W2Mo2S7Se (space group Cm) was studied in rev-vdW-DF2 (remark: doubtful), where its conduction-band effective mass equals 0.54 m_0.

Within PBE+U, ZrSiN2O (space group P21, no. 4) (remark: doubtful) is found to have a conduction-band effective mass of 2.52 m_0.

Within DFT (PBE), Cd3Mg3P4 (space group P-42m, no. 111) is found to have a conduction-band effective mass of 0.06 m_0.

SbTaN2O (space group Fmmm, no. 69) was studied in optB88-vdW, where its conduction-band effective mass equals 0.21 m_0.

Within DFT-LDA, Sc2In3GaN6 (space group Cm) (+2.4% biaxial strain in the (001) plane, other dimensions held) is found to have a conduction-band effective mass of 0.16 m_0.

GeSi13 (space group R3m) was studied in GFN1-xTB (tight binding), where its conduction-band effective mass equals 0.35 m_0.

Within LAK, Ga2AlBP4 (space group Cm) is found to have a conduction-band effective mass of 0.43 m_0.

Within DFT (PBE), tetragonal perovskite RbTaO3 is found to have a conduction-band effective mass of 0.43 m_0.